With PBEsol, we obtain for Y,H-codoped polar orthorhombic HfO2 (Pca2₁) with Y on 3.12% of cation sites and H on 1.56% of anion sites (zero stress, single Hf31YO63H SQS, single domain, axis 1 ∥ long axis, axis 3 ∥ P (fluorite reference)) (remark: not checked against measurements) a d33 piezoelectric coefficient of -2.0 pm/V, a d31 piezoelectric coefficient of -2.4 pm/V, a d32 piezoelectric coefficient of -1.9 pm/V, a d15 piezoelectric coefficient of -2.4 pm/V, a d24 piezoelectric coefficient of 7.3 pm/V and an effective thin-film piezoelectric constant d33,f, clamped in plane, along c of -3.40 pm/V.
With r2SCAN+rVV10, we obtain for ZrO2 (polar orthorhombic, No. 29) doped with Ba and Mo on 3.12% and 3.12% of the cation sites respectively (zero stress, single Zr30BaMoO64 SQS, single domain, axis 1 ∥ long axis, axis 3 ∥ P (fluorite reference)) (remark: not checked against measurements; uncertain, as one strain is very soft) a d33 piezoelectric coefficient of -4.0 pm/V, a d31 piezoelectric coefficient of -8.5 pm/V, a d32 piezoelectric coefficient of -2.0 pm/V, a d15 piezoelectric coefficient of -4.4 pm/V and a d24 piezoelectric coefficient of 11.1 pm/V.
Calculations on HfO2 (polar orthorhombic, No. 29) doped with Sc and P on 3.12% and 3.12% of the cation sites respectively (zero stress, single Hf30ScPO64 SQS, single domain, axis 1 ∥ long axis, axis 3 ∥ P (fluorite reference)) with LDA (remark: not checked against measurements) yield a d33 piezoelectric coefficient of -2.0 pm/V, a d31 piezoelectric coefficient of -2.2 pm/V, a d32 piezoelectric coefficient of -2.1 pm/V, a d15 piezoelectric coefficient of -1.7 pm/V, a d24 piezoelectric coefficient of 7.8 pm/V and an effective thin-film piezoelectric constant d33,f, clamped in plane, along c of -3.48 pm/V.
Calculations on wurtzite ZnO with Y on 12.5% of the cation sites and compensating vacancies on 6.25% of the cation sites (stress-free, one quasi-random Zn39Y6O48 cell, single domain) with PBEsol (remark: the same calculation in r2SCAN+rVV10 missed its lab check) yield a d33 piezoelectric coefficient of 13.9 pm/V, a d31 piezoelectric coefficient of -5.8 pm/V, a d15 piezoelectric coefficient of -12.1 pm/V and an effective thin-film piezoelectric constant d33,f, clamped in plane, along c of 8.59 pm/V.
Calculations on wurtzite-structure GaN containing 37.5 at.% zinc and 12.5 at.% molybdenum relative to total cations (fully relaxed, single Ga24Zn18Mo6N48 SQS, single domain) with HSE06 (remark: the same calculation in r2SCAN+rVV10 missed its lab check; only r2SCAN+rVV10 found the lowest electronic state) yield a d33 piezoelectric coefficient of 2.9 pm/V, a d31 piezoelectric coefficient of -1.2 pm/V, a d15 piezoelectric coefficient of -1.6 pm/V and an effective thin-film piezoelectric constant d33,f, clamped in plane, along c of 2.11 pm/V.
With r2SCAN, we obtain for anion-substituted WZ AlN ([As] = 2.08% of anions) (fully relaxed Al48N47As supercell, single-domain) (remark: the same calculation in r2SCAN+rVV10 missed its lab check) a d33 piezoelectric coefficient of 5.1 pm/V, a d31 piezoelectric coefficient of -2.0 pm/V, a d15 piezoelectric coefficient of -2.5 pm/V and an effective thin-film piezoelectric constant d33,f, clamped in plane, along c of 3.97 pm/V.
With r2SCAN, we obtain for Sc,H-codoped polar orthorhombic Hf0.5Zr0.5O2 (Pca2₁) with Sc on 6.25% of cation sites and H on 3.12% of anion sites (zero stress, single Hf15Zr15Sc2O62H2 SQS, single domain, axis 1 ∥ long axis, axis 3 ∥ P (fluorite reference)) (remark: not checked against measurements) a d33 piezoelectric coefficient of -1.4 pm/V, a d31 piezoelectric coefficient of -3.4 pm/V, a d32 piezoelectric coefficient of -2.4 pm/V, a d15 piezoelectric coefficient of -3.3 pm/V, a d24 piezoelectric coefficient of 6.8 pm/V and an effective thin-film piezoelectric constant d33,f, clamped in plane, along c of -3.07 pm/V.
Calculations on the polar Pca2₁ phase of Hf0.5Zr0.5O2 doped with C on 3.12% of anion sites and compensated by vacancies on 3.12% of O sites (zero stress, single Hf16Zr16C2O60 SQS, single domain, axis 1 ∥ long axis, axis 3 ∥ P (fluorite reference)) with r2SCAN+rVV10 (remark: not checked against measurements) yield a d33 piezoelectric coefficient of -0.9 pm/V, a d31 piezoelectric coefficient of -1.1 pm/V, a d32 piezoelectric coefficient of -2.0 pm/V, a d15 piezoelectric coefficient of -0.3 pm/V, a d24 piezoelectric coefficient of 11.1 pm/V and an effective thin-film piezoelectric constant d33,f, clamped in plane, along c of -1.93 pm/V.
With r2SCAN+rVV10, we obtain for Mg-doped polar orthorhombic (Pca2_1) ZrO2 with Mg on 3.12% of cation sites, compensating vacancies on 1.56% and uncompensated vacancies on 1.56% of the O sites (zero stress, single Zr31MgO62 SQS, single domain, axis 1 ∥ long axis, axis 3 ∥ P (fluorite reference)) (remark: not checked against measurements) a d33 piezoelectric coefficient of -3.0 pm/V, a d31 piezoelectric coefficient of -1.6 pm/V, a d32 piezoelectric coefficient of -3.0 pm/V, a d15 piezoelectric coefficient of -2.5 pm/V, a d24 piezoelectric coefficient of 9.5 pm/V and an effective thin-film piezoelectric constant d33,f, clamped in plane, along c of -4.54 pm/V.
With PBEsol, we obtain for wurtzite GaN with Fe on 4.17% of the cation sites (stress-free, one quasi-random Ga46Fe2N48 cell, single domain) (remark: the same calculation in r2SCAN+rVV10 missed its lab check) a d33 piezoelectric coefficient of 2.7 pm/V, a d31 piezoelectric coefficient of -1.5 pm/V, a d15 piezoelectric coefficient of -3.1 pm/V and an effective thin-film piezoelectric constant d33,f, clamped in plane, along c of 1.99 pm/V.
Calculations on polar Pca2₁ ZrO2 containing Eu on 12.5% of cation sites together with compensating O-site vacancies on 3.12% of O sites (zero stress, single Zr28Eu4O62 SQS, single domain, axis 1 ∥ long axis, axis 3 ∥ P (fluorite reference)) with r2SCAN (remark: not checked against measurements; a more distorted form of the stress-free polar phase is lower; functionals disagree widely) yield a d33 piezoelectric coefficient of -1.5 pm/V and an effective thin-film piezoelectric constant d33,f, clamped in plane, along c of -2.42 pm/V.
Calculations on wurtzite-structure Al0.67Sc0.33N containing 2.08 at.% magnesium and 2.08 at.% silicon relative to total cations (fully relaxed, single Al30Sc16SiMgN48 SQS, single domain) with LDA (remark: the same calculation in r2SCAN+rVV10 missed its lab check) yield a d33 piezoelectric coefficient of 32.8 pm/V, a d31 piezoelectric coefficient of -11.6 pm/V, a d15 piezoelectric coefficient of -2.6 pm/V and an effective thin-film piezoelectric constant d33,f, clamped in plane, along c of 15.27 pm/V.
With r2SCAN, we obtain for wurtzite-structure GaN containing 8.33 at.% beryllium and 8.33 at.% hafnium relative to total cations (fully relaxed, single Ga40Be4Hf4N48 SQS, single domain) (remark: the same calculation in r2SCAN+rVV10 missed its lab check) a d33 piezoelectric coefficient of 3.6 pm/V, a d31 piezoelectric coefficient of -1.7 pm/V, a d15 piezoelectric coefficient of -2.6 pm/V and an effective thin-film piezoelectric constant d33,f, clamped in plane, along c of 2.60 pm/V.
Calculations on wurtzite-type ZnS with magnesium substituted on 25% of the cation sites (fully relaxed, single Zn36Mg12S48 SQS, single domain) with LDA (remark: not checked against measurements) yield a d33 piezoelectric coefficient of 4.2 pm/V, a d31 piezoelectric coefficient of -2.3 pm/V, a d15 piezoelectric coefficient of -5.9 pm/V and an effective thin-film piezoelectric constant d33,f, clamped in plane, along c of 2.47 pm/V.
Calculations on polar orthorhombic (Pca21) Hf0.25Zr0.75O2 with Y on 6.25% of the cation sites and compensating vacancies on 1.56% of the O sites (stress-free, one quasi-random Zr23Hf7Y2O63 cell, single domain, axis 1 the long one and 3 along the polarization as counted from fluorite) with r2SCAN+rVV10 (remark: not checked against measurements) yield a d33 piezoelectric coefficient of -2.5 pm/V, a d31 piezoelectric coefficient of -1.5 pm/V, a d32 piezoelectric coefficient of -3.1 pm/V, a d15 piezoelectric coefficient of -2.2 pm/V, a d24 piezoelectric coefficient of 7.9 pm/V and an effective thin-film piezoelectric constant d33,f, clamped in plane, along c of -3.99 pm/V.
Calculations on ZrO2 (polar orthorhombic, No. 29) doped with Ge and Ce on 3.12% and 3.12% of the cation sites respectively (zero stress, single Zr30GeCeO64 SQS, single domain, axis 1 ∥ long axis, axis 3 ∥ P (fluorite reference)) with r2SCAN (remark: not checked against measurements) yield a d33 piezoelectric coefficient of -2.0 pm/V, a d31 piezoelectric coefficient of -4.9 pm/V, a d32 piezoelectric coefficient of -2.9 pm/V, a d15 piezoelectric coefficient of -4.5 pm/V, a d24 piezoelectric coefficient of 10.8 pm/V and an effective thin-film piezoelectric constant d33,f, clamped in plane, along c of -4.23 pm/V.
Calculations on wurtzite AlN co-doped with 25% Mg and 25% Hf on the cation sublattice, with the dopants forming complete columns along the c axis (fully relaxed Al24Mg12Hf12N48 supercell, single-domain) with HSE06 (remark: the same calculation in r2SCAN+rVV10 missed its lab check) yield a d33 piezoelectric coefficient of 25.6 pm/V, a d31 piezoelectric coefficient of -8.9 pm/V, a d15 piezoelectric coefficient of -1.8 pm/V and an effective thin-film piezoelectric constant d33,f, clamped in plane, along c of 14.86 pm/V.
With r2SCAN, we obtain for wurtzite ZnO with Na on 16.7% of the cation sites and In on 16.7% of the cation sites (stress-free, one quasi-random Zn32Na8In8O48 cell, single domain) (remark: the same calculation in r2SCAN+rVV10 missed its lab check; the gap is narrow, which makes responses unsure) a d33 piezoelectric coefficient of 26.7 pm/V, a d31 piezoelectric coefficient of -11.3 pm/V, a d15 piezoelectric coefficient of -15.5 pm/V and an effective thin-film piezoelectric constant d33,f, clamped in plane, along c of 12.02 pm/V.
Calculations on ZrO2 (polar orthorhombic, No. 29) doped with Sr and W on 6.25% and 6.25% of the cation sites respectively (zero stress, single Zr28Sr2W2O64 SQS, single domain, axis 1 ∥ long axis, axis 3 ∥ P (fluorite reference)) with PBEsol (remark: not checked against measurements; uncertain, as one strain is very soft) yield a d33 piezoelectric coefficient of -3.4 pm/V, a d31 piezoelectric coefficient of -4.6 pm/V, a d32 piezoelectric coefficient of -2.5 pm/V, a d15 piezoelectric coefficient of -3.8 pm/V and a d24 piezoelectric coefficient of 11.3 pm/V.
Calculations on HfO2 (polar orthorhombic, No. 29) doped with Mg and W on 3.12% and 3.12% of the cation sites respectively (zero stress, single Hf30MgWO64 SQS, single domain, axis 1 ∥ long axis, axis 3 ∥ P (fluorite reference)) with r2SCAN (remark: not checked against measurements) yield a d33 piezoelectric coefficient of -1.6 pm/V, a d31 piezoelectric coefficient of -5.6 pm/V, a d32 piezoelectric coefficient of -1.5 pm/V, a d15 piezoelectric coefficient of -4.3 pm/V, a d24 piezoelectric coefficient of 6.6 pm/V and an effective thin-film piezoelectric constant d33,f, clamped in plane, along c of -3.47 pm/V.
Calculations on Al,F-codoped polar orthorhombic Hf0.5Zr0.5O2 (Pca2₁) with Al on 6.25% of cation sites and F on 3.12% of anion sites (zero stress, single Hf15Zr15Al2O62F2 SQS, single domain, axis 1 ∥ long axis, axis 3 ∥ P (fluorite reference)) with r2SCAN+rVV10 (remark: not checked against measurements) yield a d33 piezoelectric coefficient of -1.9 pm/V, a d31 piezoelectric coefficient of -4.8 pm/V, a d32 piezoelectric coefficient of -2.2 pm/V, a d15 piezoelectric coefficient of -4.9 pm/V, a d24 piezoelectric coefficient of 6.9 pm/V and an effective thin-film piezoelectric constant d33,f, clamped in plane, along c of -3.90 pm/V.
With HSE06, we obtain for wurtzite-type ZnO with manganese substituted on 25% of the cation sites (fully relaxed, single Zn36Mn12O48 SQS, single domain) (remark: the same calculation in r2SCAN+rVV10 missed its lab check; an electronic state is unsure) a d33 piezoelectric coefficient of 12.2 pm/V, a d31 piezoelectric coefficient of -5.9 pm/V, a d15 piezoelectric coefficient of -11.0 pm/V and an effective thin-film piezoelectric constant d33,f, clamped in plane, along c of 6.03 pm/V.
Calculations on HfO2 (polar orthorhombic, No. 29) doped with Si and Sn on 6.25% and 6.25% of the cation sites respectively (zero stress, single Hf28Si2Sn2O64 SQS, single domain, axis 1 ∥ long axis, axis 3 ∥ P (fluorite reference)) with r2SCAN+rVV10 (remark: not checked against measurements; the polar phase is strongly distorted; uncertain, as one strain is very soft) yield a d33 piezoelectric coefficient of -8.8 pm/V, a d31 piezoelectric coefficient of -16.2 pm/V, a d32 piezoelectric coefficient of 3.1 pm/V, a d15 piezoelectric coefficient of -21.2 pm/V and a d24 piezoelectric coefficient of 9.4 pm/V.
Calculations on Mg-doped polar orthorhombic (Pca2_1) ZrO2 with Mg on 3.12% of cation sites, compensating vacancies on 1.56% and uncompensated vacancies on 3.12% of the O sites (zero stress, single Zr31MgO61 SQS, single domain, axis 1 ∥ long axis, axis 3 ∥ P (fluorite reference)) with r2SCAN+rVV10 (remark: not checked against measurements; functionals disagree widely) yield a d33 piezoelectric coefficient of -3.3 pm/V and an effective thin-film piezoelectric constant d33,f, clamped in plane, along c of -4.26 pm/V.